1. In7Cu8BaO15F (Cm), (24-1) surface plane: r²SCAN γ_surf 0.67 J m-2
2. OsRe3ZrY (R3m), (02-21) surface plane: r²SCAN γ_surf 2.59 J m-2
3. Sc2CaTe4 (Pnma), (100) surface plane: r²SCAN γ_surf 0.34 J m-2
4. AlCa3NaAs2Se2 (C2/c), (10-3) surface plane: r2SCAN+rVV10 γ_surf 0.55 J m-2
5. Y2Na2B2TeO10 (P21/c), (100) surface plane: r²SCAN γ_surf 0.86 J m-2
6. ZrTh3Li8Te12 (P2), (001) surface plane: r²SCAN γ_surf 0.18 J m-2
7. Al2Ca3Ge2 (Immm), (001) surface plane: r²SCAN γ_surf 0.54 J m-2
8. ZnRb2Se2 (Ibam), (101) surface plane: r2SCAN+rVV10 γ_surf 0.39 J m-2
9. MoW7 (R-3m), (0001) surface plane: r²SCAN γ_surf 3.71 J m-2
10. A15 PtMo3 (Pm-3n), (211) surface plane: r²SCAN γ_surf 2.82 J m-2
11. SnAlTi6O (Pmn21), (012) surface plane: r²SCAN γ_surf 1.93 J m-2
12. Tl2WO4 (P-1), (11-1) surface: r2SCAN+rVV10 γ_surf 0.44 J m-2
13. AsTeS2 (P1), (010) surface plane: r2SCAN+rVV10 γ_surf 0.14 J m-2
14. MgSr2SbO5F (Pc), (010) surface plane: r²SCAN γ_surf 1.32 J m-2
15. CaSc2O4 (Fd-3m), (311) surface: r²SCAN γ_surf 1.37 J m-2
16. Gd2Si2O7 (Pnma), (310) surface plane: r²SCAN γ_surf 1.22 J m-2
17. WRu2Ir (Ama2), (122) surface: r²SCAN γ_surf 3.23 J m-2
18. γ-Ca3P2O8, (01-15) surface plane: r²SCAN γ_surf 0.85 J m-2
19. CdGa2SiP4 (Pmn21), (230) surface: r2SCAN+rVV10 γ_surf 0.86 J m-2
20. W3AlN6 (P63/mcm), (11-22) surface plane: r²SCAN γ_surf 1.09 J m-2
21. Pd5Cs9C5 (R-3), (10-11) surface plane: r²SCAN γ_surf 0.34 J m-2
22. Zr4Hf2SiBr12 (P-1), (1-10) surface plane: r2SCAN+rVV10 γ_surf 0.29 J m-2
23. Al3CuLa (I4mm), (112) surface plane: r²SCAN γ_surf 1.28 J m-2
24. HfAl4CSe6 (F-43m), (111) surface plane: r²SCAN γ_surf 0.75 J m-2
25. Zr10Lu12GeSiO42 (Cm), (011) surface plane: r²SCAN γ_surf 1.23 J m-2
26. Ga2Be7Cd31S40 (P1), (-111) surface plane: r²SCAN γ_surf 0.55 J m-2
27. Ni5Fe3Si (P4/mmm), (100) surface plane: r²SCAN γ_surf 2.30 J m-2
28. AlScMgCa2SiO8 (P21/m), (102) surface plane: r²SCAN γ_surf 1.50 J m-2
29. 1T-ZrTe2 (P-3m1), (0001) surface plane: r2SCAN+D4 γ_surf 0.13 J m-2
30. Cr2TiB4 (Immm), (110) surface plane: r²SCAN γ_surf 2.90 J m-2
31. FeWSi (F-43m), (111) surface plane, nonmagnetic calculation: r²SCAN (remark: may be polar) γ_surf 2.96 J m-2
32. Sn2InCuPt3Hf3 (Imm2), (101) surface plane: r²SCAN γ_surf 1.63 J m-2